First-principles data

## Bi₀.₇₅Eu₀.₂₅VO₄ (space group I4₁/amd), randomly substituted solid solution
DFT-r2SCAN results
mean absolute spin magnetic moment within Eu atomic spheres: 5.94 Bohr magnetons

## Hf₇TiO₁₆ (001) surface (space group P1̄), terminated by 2 O, with 2 Hf, 2 O, 2 O, 2 Hf and 2 O beneath, from the bulk band edges
DFT-r2SCAN results
E_vac − E_CBM: 3.50 eV